Computed values

compound; space group; system; functional; remark; result
amorphous oxide of In and Zn in the atomic ratio 1:2; -; "O atom (bonded to 1 In and 3 Zn; 3.65 Å from the defect) at interstitial H (charge +1; as a hydroxyl; nearest metals Zn at 2.5 Å, Zn at 2.5 Å, Zn at 2.7 Å, Zn at 2.7 Å and In at 2.8 Å)"; HSE06 on r2SCAN geometries; "such values missed their lab check; a learned potential made the glass"; quadrupole coupling C_Q of ¹⁷O -2.37 MHz
bixbyite In₂O₃; -; Zr–F complex (Zr_In–Fᵢ), charge +1, spin 1/2, on the In site with 6 O at a mean 2.19 Å, about C1 symmetry, nucleus: Zr with 6 O at 2.08 to 2.19 Å and 1 F at 2.09 Å, part of the defect, 2.14 Å from the atom with the most spin; hybrid DFT (HSE06); "a lower, rearranged state exists; the isotropic part is numerically unsure by about 3 MHz; the isotropic part lacks core polarization"; isotropic ⁹¹Zr hyperfine coupling a 8.95 MHz
4H-CSi; -; Al–Ge complex (Al_Si–Ge_Si), 4H polytype, charge 0, spin 1/2, on the hexagonal site of Si and the hexagonal site of Si, about C1 symmetry, nucleus: C with 4 Si at 1.89 to 1.90 Å, 3.0 Å from the atom with the most spin; r2SCAN on HSE06 geometries; probably depends on the cell's size; net spin on the atom (in its Voronoi cell) 0.065 electrons
the aqueous cleavage of the Si-C bond of SiF3-CH2OH (a cluster model of a low-k film, as made or after a plasma) by HF2⁻; -; 3 further explicit waters, etchant at 1 mol/L, associative path; DLPNO-CCSD(T)/CBS//B3LYP-D4 plus ωB97M-V/SMD solvation; this method missed its lab check; "Gibbs energy of the reactant complex relative to the separated reactants (25 °C) 30.3 kJ/mol; Gibbs energy of the first intermediate relative to the separated reactants (adduct, 25 °C) -17.2 kJ/mol; Gibbs energy of the second transition state relative to the separated reactants (Si-F forms and H transfer, 25 °C) 10.1 kJ/mol; Gibbs energy of the second intermediate relative to the separated reactants (adduct, 25 °C) 2.2 kJ/mol; Gibbs energy of the third transition state relative to the separated reactants (Si-C breaks and H transfer, 25 °C) 95.6 kJ/mol; Gibbs energy of the product complex relative to the separated reactants (25 °C) -129.9 kJ/mol"
ZnF₂(110) with a single ZnF₂ unit added; -; ligand transfer F* + BCl3 → Cl* + BFCl2, which hands Cl to the added Zn atom (originally bonded to 5 F), 1.65 nm² cell; transition-state theory on r2SCAN+rVV10; "this method missed its lab check on barriers; the products lie above the transition state"; "log10 of the rate constant of crossing the barrier in s⁻¹ (from the adsorbed state, 150 °C) 11.0; log10 of the rate constant of crossing the barrier in s⁻¹ (from the adsorbed state, 250 °C) 11.4; log10 of the rate constant of crossing the barrier in s⁻¹ (from the adsorbed state, 350 °C) 11.7"
gas-phase dissociation SiCl₃(hfac) → SiCl₃ + hfac; -; hfac: hexafluoroacetylacetonato; ωB97M-V//ωB97X-D3(BJ); not checked against measurements; bond dissociation energy at 0 K 4.29 eV
CH₄ adspecies on the Al termination of NiAl(100); -; -; detailed balance with unit sticking on optB88-vdW//rev-vdW-DF2; the same calculation in rev-vdW-DF2 missed its lab check on binding energies; "log10 of the desorption rate constant in s⁻¹ (200 °C) 11.2; log10 of the desorption rate constant in s⁻¹ (300 °C) 11.3; log10 of the desorption rate constant in s⁻¹ (400 °C) 11.3"
HfO₄Si; I4₁/amd, No. 141; Hf-site Bi (Bi_Hf), net spin 1 μB at charge 0 and 0 μB at charge -1; DD-r2SCAN; such values missed their lab check; "relaxation energy (charge 0, from the geometry of charge -1) 0.97 eV; Huang Rhys factor (charge 0, from the geometry of charge -1) 16; effective phonon energy (charge 0, along the 0/-1 configuration coordinate) 51 meV; relaxation energy (charge -1, from the geometry of charge 0) 1.06 eV; Huang Rhys factor (charge -1, from the geometry of charge 0) 18; effective phonon energy (charge -1, along the 0/-1 configuration coordinate) 51 meV"